1. Mn5B3 (space group I4/mcm): PBE formation energy -0.38 eV per atom
2. PbSbF5 (space group Amm2): PBE0 formation energy -2.40 eV per atom
3. Ta4O7Cl5 (space group Pmmm): r²SCAN formation energy -2.48 eV per atom
4. SO2 (space group Aea2): r²SCAN+rVV10 formation energy -1.07 eV per atom